- PbSc2RuO6 in R3, -1% biaxial strain in the (0001) plane: GGA-PBEsol DOS within ~0.2 eV of EF 0.483 states/eV per atom, near-EF spin polarization -97.34 %, largest on-site spin moment 1.151 μ_B, strain energy per atom 1.929 meV per atom, mean in-plane normal stress in the tension-positive convention -2.412 GPa
- SnSi2 in Imma, -0.75% biaxial strain in the (001) plane: rSCAN DOS within ~0.2 eV of EF 0.096 states/eV per atom
- delta-Al3Pd2, +1% biaxial strain in the (11-20) plane: LDA (VWN) DOS within ~0.2 eV of EF 0.236 states/eV per atom
- NiPtS4 in P2/m: LDA (VWN) DOS within ~0.2 eV of EF 0.336 states/eV per atom
- PtTiSSe3 in Pm, +1.5% biaxial strain in the (100) plane: rVV10 DOS within ~0.2 eV of EF 0.138 states/eV per atom, strain energy per atom 3.945 meV per atom, mean in-plane normal stress in the tension-positive convention 1.892 GPa
- Sn2Ni2ScLa in P-3m1, +0.75% shear strain between [11-20] and [0001]: r²SCAN DOS within ~0.2 eV of EF 0.428 states/eV per atom, strain energy per atom 0.175 meV per atom, τ_shear 0.358 GPa
- In3CuCo in P3m1: HSE DOS within ~0.2 eV of EF 0.301 states/eV per atom
- MoZrS2Te2 in P-6m2: HSE DOS within ~0.2 eV of EF 0.380 states/eV per atom, largest on-site spin moment 0.002 μ_B
- La2CuO2 in I4/mmm: mBEEF DOS within ~0.2 eV of EF 0.353 states/eV per atom
- TaB2 in Pmmn, on the lattice of WB2: r2SCAN+rVV10 DOS within ~0.2 eV of EF 0.458 states/eV per atom
- Hf2ScN3 in Immm: DFT-LDA DOS within ~0.2 eV of EF 0.253 states/eV per atom
- MoVGe4 in C2/m: BEEF-vdW DOS within ~0.2 eV of EF 0.424 states/eV per atom
- ZrTi2S3Se3 in P3m1: r2SCAN+D3(BJ) DOS within ~0.2 eV of EF 0.179 states/eV per atom
- ZrHfAsP in R3m: PBEsol+SOC DOS within ~0.2 eV of EF 0.160 states/eV per atom, ⟨vF⟩ 3.454 10⁵ m/s
- IrSn2 in I4/mcm: r²SCAN DOS within ~0.2 eV of EF 0.328 states/eV per atom, energy per atom referenced to the Fm-3m structure 114.6 meV per atom
- SrSbAs in Cmcm, on the lattice of SrBiAs: HSE (remark: doubtful) DOS within ~0.2 eV of EF 0.344 states/eV per atom